Calculated properties

amorphous MgSiO3, reaction Mg-O + H2 → Mg-H + H-O of one molecule with one Mg-O bond, at one 2.03 Å bond picked as typical, with the attacked Mg bonded to 5 O, and the leaving O to 1 Si and 2 Mg at angles of 121° and 124° to the bond by r2SCAN+rVV10 (remark: not checked against measurements; a learned potential made the glass; the search is unsure in glasses with a metal) → encounter complex energy relative to the infinitely separated molecule and glass 0.31 eV
hydrogenated amorphous silicon carbide (a-SiC:H, 42 at.% H, Si40C44H60 cell), reaction Si-C + HBr → Si-Br + H-C of one molecule with one Si-C bond, at one 1.89 Å bond picked for a low product, with the attacked Si bonded to 4 C, and the leaving C to 1 H and 3 Si at angles of 84°, 113° and 116° to the bond by rev-vdW-DF2 on r2SCAN+rVV10 geometries (remark: not checked against measurements; the glass is a bond-switching model) → encounter complex energy relative to the infinitely separated molecule and glass 0.33 eV
GeSe2 with an amorphous structure, reaction Ge-Se + HF → Ge-F + H-Se of one molecule with one Ge-Se bond, single site chosen for a low-energy product: bond length 2.4 Å, Ge under attack with 4 Se neighbors, departing Se with 2 Ge neighbors and a bond angle of 79° by r2SCAN on r2SCAN+rVV10 geometries (remark: not checked against measurements; a learned potential made the glass) → encounter complex energy relative to the infinitely separated molecule and glass -0.26 eV
hydrogenated a-Si containing 10 atomic percent hydrogen (represented by H12Si108), reaction Si-H + HCl → Si-Cl + H2 of one molecule with one Si-H bond, at a single 1.49 Å bond chosen to give a low transition state, with the attacked Si bonded to H at 1.49, Si at 2.40, Si at 2.44 and Si at 2.47 Å and the departing H bonded to 1 Si by rev-vdW-DF2 on r2SCAN+rVV10 geometries (remark: not checked against measurements; a learned potential made the glass; some cells of the glass have a lower form) → encounter complex energy relative to the infinitely separated molecule and glass -0.46 eV
P-doped silica glass (PSG, atomic P/Si = 1/8, Si32P4O74 supercell), reaction P=O + HCl → P(Cl)-OH of one molecule with one P=O bond, attack on P at one representative 1.45 Å double bond whose O is attached to 1 P, with P–O distances of 1.45, 1.57, 1.57 and 1.58 Å around the attacked atom by r2SCAN+rVV10 (remark: not checked against measurements; the glass is a bond-switching model) → encounter complex energy relative to the infinitely separated molecule and glass -0.26 eV
Nb2O5 with an amorphous structure, reaction Nb-O + CH3OH → Nb-OCH3 + H-O of one molecule with one Nb-O bond, for cleavage of one 3.39 Å bond selected for a low transition-state energy, where the attacked Nb has 5 O neighbors and the departing O has 2 Nb neighbors, with angles of 113° and 134° to the bond at that O by r2SCAN on r2SCAN+rVV10 geometries (remark: not checked against measurements; a learned potential made the glass; other bonds change too; the search is unsure in glasses with a metal; counted from a lower form of the glass) → encounter complex energy relative to the infinitely separated molecule and glass -0.27 eV
borosilicate glass with a 4:15 molar ratio of boron to silicon (model composition Si30B8O72), reaction B-O + HCl → B-Cl + H-O of one molecule with one B-O bond, single site chosen for a low-energy product: bond length 1.37 Å, B under attack with 3 O neighbors, departing O with 2 B neighbors and a bond angle of 130° by r2SCAN+rVV10 (remark: not checked against measurements; the glass is a bond-switching model) → encounter complex energy relative to the infinitely separated molecule and glass -0.43 eV
Y2Si2O7 with an amorphous structure, reaction Si-O + NH3 → Si-NH2 + H-O of one molecule with one Si-O bond, for cleavage of one 1.65 Å bond chosen for its low final-state energy, with attack on Si bound to 4 O and the leaving O bridging 1 Si and 2 Y at 92° and 122° to the cleaved bond by PBE0-D3(BJ) on r2SCAN+rVV10 geometries (remark: not checked against measurements; a learned potential made the glass; other bonds change too; the search is unsure in glasses with a metal) → encounter complex energy relative to the infinitely separated molecule and glass 0.96 eV
amorphous As2Se3, reaction Se-Se + HCl → Se-Cl + H-Se of one molecule with one Se-Se bond, at one 2.35 Å bond picked as typical, with the attacked Se bonded to 1 Se and 1 As, and the leaving Se to 1 Se and 1 As at an angle of 103° to the bond by rev-vdW-DF2 on r2SCAN+rVV10 geometries (remark: not checked against measurements; a learned potential made the glass) → encounter complex energy relative to the infinitely separated molecule and glass -0.22 eV
FSG dielectric (SiOF) with [F] = 7 at.% (Si36F8O68), reaction Si-O + HBr → Si-Br + H-O of one molecule with one Si-O bond, for one representative 1.62 Å Si–O bond, attacked Si coordinated by 4 O, leaving O by 2 Si, Si–O–Si angle 150° by PBE0-D3(BJ) on r2SCAN+rVV10 geometries (remark: not checked against measurements; the glass is a bond-switching model) → encounter complex energy relative to the infinitely separated molecule and glass -0.09 eV
borophosphosilicate glass with three B and two P to 14 Si (modelled as Si28B6P4O75), reaction B-O + HBr → B-Br + H-O of one molecule with one B-O bond, at one 1.35 Å bond picked for a low product, with the attacked B bonded to 3 O, and the leaving O to 1 B and 1 Si at an angle of 134° to the bond by r2SCAN on r2SCAN+rVV10 geometries (remark: not checked against measurements; the glass is a bond-switching model) → encounter complex energy relative to the infinitely separated molecule and glass 0.48 eV
amorphous SiO2 with one OH group per six Si atoms (Si36O75H6 model), reaction Si-O + H2S → Si-SH + H-O of one molecule with one Si-O bond, for one representative 1.61 Å Si–O bond, attacked Si coordinated by 4 O, leaving O by 2 Si, Si–O–Si angle 156° by rev-vdW-DF2 on r2SCAN+rVV10 geometries (remark: not checked against measurements; the glass is a bond-switching model) → encounter complex energy relative to the infinitely separated molecule and glass -0.13 eV
Si2N2O with an amorphous structure, reaction Si-N + HCl → Si-Cl + H-N of one molecule with one Si-N bond, one typical 1.76 Å Si–N bond, bonded neighbours: 1 O and 3 N for the target Si, 3 Si for the outgoing N, whose back-bonds lie at 134° and 139° to the bond by r2SCAN on r2SCAN+rVV10 geometries (remark: not checked against measurements; a learned potential made the glass) → encounter complex energy relative to the infinitely separated molecule and glass 2.68 eV
Si4O5N2 with an amorphous structure, reaction Si-N + HBr → Si-Br + H-N of one molecule with one Si-N bond, one typical 1.73 Å Si–N bond, bonded neighbours: 3 O and 1 N for the target Si, 3 Si for the outgoing N, whose back-bonds lie at 111° and 117° to the bond by rev-vdW-DF2 on r2SCAN+rVV10 geometries (remark: not checked against measurements; a learned potential made the glass) → encounter complex energy relative to the infinitely separated molecule and glass -0.39 eV
amorphous SiOCN network in which 11% of the atoms are hydrogen (simulation cell Si40O40N18C10H14), reaction Si-N + CH3OH → Si-OCH3 + H-N of one molecule with one Si-N bond, single bond of length 1.74 Å chosen for a low saddle-point energy, nearest neighbours 1 O and 3 N for the attacked Si and 3 Si for the leaving N, angles to the bond at the latter 110° and 115° by r2SCAN on r2SCAN+rVV10 geometries (remark: not checked against measurements; the glass is a bond-switching model) → encounter complex energy relative to the infinitely separated molecule and glass -0.45 eV